First-principles data

- cubic diamond (C), monovacancy adjacent to substitutional tin, charge state 0, total spin 1, approximate point group D3d: DFT-HSE06 net spin on all the C atoms 2.00 electrons, net spin on all the Sn atoms 0.00 electrons
- beta-SiC, magnesium on the silicon site, 3C, charge state +1, S = 3/2, approximately T_d symmetry: PBEsol on HSE06 geometries net spin on all the C atoms 2.67 electrons, net spin on all the Mg atoms 0.13 electrons, net spin on all the Si atoms 0.20 electrons
- ferroelectric orthorhombic HfO2, titanium on the hafnium site adjacent to carbon on the oxygen site, charge state +1, total spin 1/2, O site with CN = 3 (avg. O–Hf 2.10 Å), point group ≈ C1: DFT-HSE06 (remark: this charge is never the stable one; the electron may be partly the host's own) net spin on all the C atoms 0.63 electrons, net spin on all the Hf atoms 0.03 electrons, net spin on all the O atoms 0.22 electrons, net spin on all the Ti atoms 0.12 electrons
- m-ZrO2, nitrogen on the oxygen site adjacent to carbon on the oxygen site, 0 charge state, spin-1/2, at O sites with 4 and 3 Zr neighbors at average distances of 2.21 and 2.09 Å respectively, near-C1 symmetry: DD-PBE0 on HSE06 geometries (remark: this charge is never the stable one) net spin on all the C atoms 0.35 electrons, net spin on all the N atoms 0.35 electrons, net spin on all the O atoms 0.11 electrons, net spin on all the Zr atoms 0.18 electrons